The band of the wag of CH2 bonded to C and Ir (mixed with the rock of CH3 bonded to C; 2 modes per cell) at the reacting site after the step ZnEt* → Zn* + Et* (earlier: ZnEt2 dissociates at its bond to Et) on bare Ir(111) (1.0 nm² cell) was studied in r²SCAN+rVV10 (remark: not checked against measurements; noisy force constants; the product may have lower forms), where its I_IR per cell (E ⊥ surface) equals 4.9 km/mol.
The band of the symmetric C-H stretch of CH2 bonded to C and N (2 modes per cell) at the reacting site before the step O-SiH2(NEt2)* + H2O → O-SiH2(OH)* + HNEt2 (earlier: SiH2(NEt2)2 binds at O-H and loses NEt2 as HNEt2) on a-InGaZnO4 terminated by OH at an areal density of 6.9 nm⁻² (slab model with a cell area of 1.2 nm²) was studied in GGA-PBEsol (remark: not checked against measurements; one small patch, and a learned potential made the glass), where its I_IR per cell (E ⊥ surface) equals 41 km/mol.
Within r²SCAN+rVV10, the band of the wag of NH2 bonded to Mo and Si (mixed with the twist of NH2 bonded to Mo and Si; one mode per cell) at the reacting site after the step Mo(CO)6 → Mo(CO)5* + CO on β-Si3N4(0001) with 6.0 NH2/nm² and 6.0 NH/nm² (slab model with a cell area of 1.5 nm²) (remark: not checked against measurements; the product may have lower forms) is found to have an I_IR per cell (E ⊥ surface) of 53 km/mol.
Within GGA-PBEsol, the band of the umbrella of CH3 bonded to Si (3 modes per cell) at the reacting site before the step O-SiMe3* + SiH2Cl2 → O-SiH2Cl* + SiMe3Cl (earlier: SiMe3(NMe2) binds at O-H and loses NMe2 as HNMe2) on alpha-cristobalite SiO2 (101) surface carrying 4.9 × 10¹⁴ single silanols/cm² (slab model with a cell area of 1.6 nm²) (remark: not checked against measurements) is found to have an I_IR per cell (E ⊥ surface) of 21 km/mol.
Within GGA-PBEsol, the band of the bend of SiH bonded to three Si (2 modes per cell) at the reacting site before the step Si-H* + BCl3 → Si-BCl2* + HCl on Si(100)-(2×1), with one H on each dimer atom (1.2 nm² cell) (remark: not checked against measurements) is found to have an I_IR per cell (E ⊥ surface) of 0.1 km/mol.
Within rev-vdW-DF2, the band of the antisymmetric deformation of CH3 bonded to Si and W (mixed with the umbrella of CH3 bonded to N; the higher in wavenumber of 2 such; 2 modes per cell) at the reacting site after the step SiMe3(NMe2) → SiMe3* + NMe2* on bare W(110) (1.1 nm² cell) (remark: not checked against measurements; the product may have lower forms) is found to have an I_IR per cell (E ⊥ surface) of 0.4 km/mol.
The band of the rock of NH2 bonded to Al (the lower in wavenumber of 2 such; 2 modes per cell) at the reacting site after the step N-H* + HfCl4 → N-HfCl3* + HCl on (NH2 + H)/AlN(10-10) at full coverage (one NH2 atop each surface Al, one H atop each surface N) (slab model with a cell area of 0.9 nm²) was studied in rev-vdW-DF2 (remark: not checked against measurements; the product may have lower forms; less sure, as it couples to atoms that were held), where its I_IR per cell (E ⊥ surface) equals 0.5 km/mol.
The band of the symmetric C-H stretch of CH2 bonded to C and Rh (mixed with the antisymmetric C-H stretch of CH3 bonded to C; symmetric C-H stretch of CH3 bonded to C; one mode per cell) at the reacting site after the step ZnEt2 → ZnEt* + Et* on clean Rh(111) surface (slab model with a cell area of 1.0 nm²) was studied in rev-vdW-DF2 (remark: not checked against measurements; the product may have lower forms), where its I_IR per cell (E ⊥ surface) equals 11 km/mol.